| crystal | space group | functional | optical absorption per unit volume of a small spherical particle in water between 400 and 700 nm [μm²/μm³] | optical absorption per unit volume of a small spherical particle in water between 700 and 1350 nm [μm²/μm³] |
|---|---|---|---|---|
| InPtPdSc | F-43m | DFT (r2SCAN) | 25 | 5.1 |